When an O atom (bonded to 3 Ga; 2.59 Å from the defect) at an O vacancy holding two H (charge +2; as one H on metal and a hydroxyl; the missing O was bonded to 1 In, 1 Ga and 1 Zn; nearest metals Zn at 1.9 Å, In at 2.1 Å, Ga at 2.7 Å, Zn at 3.4 Å and Zn at 3.4 Å) in low-density amorphous InGaZnO$_4$ (5.53 g/cm³) is calculated with DFT-r2SCAN (remark: such values missed their lab check; a learned potential made the glass), the ¹⁷O C_Q is -3.43 MHz and the quadrupolar asymmetry is 0.58.